First-principles data

We ran transition-state theory on optB88-vdW//r²SCAN+rVV10 on MoO2Cl2 adsorbed on a full inhibitor layer of (diethylamino)trimethylsilane (bound by SiMe3(NEt2) + H* → SiC3H9* + C4H11N; 2.7 per nm²) on amorphous Al2O3 with 7.2 OH per nm² (1.11 nm² cell) (remark: not checked against measurements; one patch of a glass that a learned potential made; the slab has a lower form; with estimated vibrations) and found that its log10 of the rate constant of molecular desorption in s⁻¹ (250 °C) is 12.2.
When a stack of WSe2, MoSe2 and WSe2 (bottom to top) in AbA BaB AbA stacking (sites lettered from the bottom, anions in capitals, strained to a common lattice) is calculated with HSE06 on r²SCAN+rVV10 geometries (remark: not checked against measurements), the valence band maximum relative to the vacuum above (at Γ) is -5.399 eV, the share of the valence band maximum on layer 1 from the bottom is 25 %, the share of the valence band maximum on layer 2 from the bottom is 50 %, the share of the valence band maximum on layer 3 from the bottom is 25 %, the conduction band minimum relative to the vacuum above (at K) is -3.788 eV and the share of the conduction band minimum on layer 1 from the bottom is 0.00 %.
We ran ωB97M-V//ωB97X-D3(BJ) on the dissociation of gaseous IrOF₄⁺ into IrF₄ and O⁺ (remark: not checked against measurements) and found that its dissociation energy at 0 K is 4.64 eV.
We ran r²SCAN+rVV10 on a free-standing (101) film of 8 cation layers cut from polar orthorhombic (Pca21) HfO2 (polar axis c, at +1.5% biaxial strain, bare) (remark: not checked against measurements; it may have no barrier to the lower form; only metastable; the k-mesh can miss a band edge) and found that its electron affinity (from the bulk band edge, polarization's positive face) is 0.83 eV and its electron affinity (from the bulk band edge, polarization's negative face) is 2.95 eV.
When electron-impact dissociative attachment of SiCl₂(NCO) gas forming SiCl(NCO) and Cl⁻ is calculated with B2GP-PLYP-D3(BJ)//ωB97X-D3(BJ) (remark: not checked against measurements), the thermochemical threshold energy at 0 K is -0.63 eV.
We ran r2SCAN on the Σ13 (320)[001] symmetric tilt grain boundary in diamond-cubic C (remark: not checked against measurements) and found that its grain boundary energy is 3.845 J/m² and its excess volume per area is 0.07 Å.
When orthorhombic CaAuSn [#44] (crystal structure from r²SCAN, cell edges a, b, c in order of increasing length) is calculated with r²SCAN + SOC + Boltzmann transport with a constant relaxation time (remark: the same calculation in r2SCAN missed its lab check on Hall coefficients for a constant mean free path; a component's sign depends on the scattering that is assumed; so anisotropic that a polycrystal's value can lie far from the mean), the ordinary weak-field Hall coefficient at 295 K (negative if electron-like) (field along a) is 3.38 ×10⁻¹⁰ m³/C, the ordinary weak-field Hall coefficient at 295 K (negative if electron-like) (field along b) is 32.1 ×10⁻¹⁰ m³/C, the ordinary weak-field Hall coefficient at 295 K (negative if electron-like) (field along c) is 1.98 ×10⁻¹⁰ m³/C and the ordinary weak-field Hall coefficient at 295 K (negative if electron-like) (averaged over directions) is 12.5 ×10⁻¹⁰ m³/C.
When an O vacancy near the interface of amorphous Al₂O₃ on the (001) surface of bixbyite In₂O₃ (5.2 Å from interface 1 in a-Al₂O₃, coordinated by 3 Al) is calculated with HSE06 (remark: one site in one model; the defect moves or rebonds away from this site; this method missed its lab check), the isotropic Al-27 hyperfine coupling of the atom with the most spin (charge state +1) is 861.5 MHz.
We ran HSE06-D3(BJ)//r²SCAN+rVV10 on the reaction Zr(CO)2* + 4 F* → Zr vacancy + ZrF4(CO)2(g) at a top Zr atom (originally bonded to 6 F) on β-ZrF4(-111) (1.80 nm² cell) (remark: not checked against measurements; a state may be metastable) and found that its desorption energy of the etch product is 2.13 eV.
When the gas-phase ligand exchange Ir(acac)(CO)2 + SiH3N(CH3)2 → Ir(N(CH3)2)(CO)2 + SiH3OC(CH3)(CHC(CH3)(O)) (acac: acetylacetonate) is calculated with r²SCAN-D4//ωB97X-D3(BJ) (remark: not checked against measurements; a far lower saddle may exist), the transition-state enthalpy at 298 K (relative to the separated reactants, singlet path, step 1 of 2) is 42.9 kJ/mol.
We ran HISS on an N vacancy near the interface of Si₃N₄ on the polar faces of Al₀.₂₅Ga₀.₇₅N (Si₃N₄/Al₀.₂₅Ga₀.₇₅N interface #2 (N-polar, (000-1)), 5.3 Å on the amorphous Si₃N₄ side, bonded to 3 Si) (remark: one site in one model; a metastable level in HSE06; includes a wider rearrangement of the stack; the same calculation in HSE06 missed its lab check) and found that its transition level above valence band of Al0.25Ga0.75N (+2/+1) is 2.30 eV.
When gaseous IrF2Cl2 (name: dichlorodifluoroiridium) is calculated with ωB97M-V//ωB97X-D3(BJ), the Ir 5d share of the extra electron's orbital in the relaxed anion is 63 %, the Cl 3p share of the extra electron's orbital in the relaxed anion is 36 % and the root-mean-square radius of the extra electron's orbital in the relaxed anion is 1.8 Å.
We ran ωB97M-V//PBE0-D3(BJ) on the gas-phase reaction YCp3(C2H4) → YCp3 + C2H4 (remark: not checked against measurements) and found that its bond dissociation enthalpy at 298 K is 20.5 kJ/mol, its Gibbs energy of reaction at 298 K and 1 bar is -19 kJ/mol, its Gibbs energy of reaction at 500 K and 1 bar is -46 kJ/mol and its Gibbs energy of reaction at 700 K and 1 bar is -72 kJ/mol.
We ran RPBE//r²SCAN+rVV10 on the etch step (*Si)2GeCl2 → the surface without it + GeCl2(g) (GeCl2 leaving; once the site has reacted with 1 Cl2) on Si₀.₅Ge₀.₅(100) (2×1) reconstruction with one Cl on each atom of the dimers (one Ge at the site coordinated before the step to Cl at 2.14 and 2.24 Å and Si at 2.37 and 2.46 Å, 1.22 nm² simulation cell) (remark: r2SCAN+rVV10 missed its lab check on barriers; a lower path may exist; includes the strain of a crowded layer; one random arrangement of the alloy) and found that its activation barrier is 0.94 eV and its reverse barrier (from the adsorbed products) is 1.55 eV.
We ran scalar-relativistic r²SCAN on the B + Ge system (two neutral atoms in free space) (lowest-energy electronic solution found, vs. two non-interacting atoms) (remark: not checked against measurements) and found that its interaction energy (0.35 Å apart) is 926.6 eV, its interaction energy (0.4 Å apart) is 670.9 eV, its interaction energy (0.45 Å apart) is 486.6 eV, its interaction energy (0.5 Å apart) is 354.1 eV, its interaction energy (0.6 Å apart) is 194.6 eV and its interaction energy (0.7 Å apart) is 113.8 eV.
We ran scalar-relativistic Hartree-Fock on an isolated pair of neutral Ge and Ag atoms (lowest electronic state found, relative to the separate atoms) (remark: not checked against measurements) and found that its interaction energy (0.3 Å apart) is 9319.0 eV, its interaction energy (0.35 Å apart) is 6228.1 eV, its interaction energy (0.4 Å apart) is 4363.8 eV, its interaction energy (0.45 Å apart) is 3142.5 eV, its interaction energy (0.5 Å apart) is 2234.0 eV and its interaction energy (0.6 Å apart) is 1196.1 eV.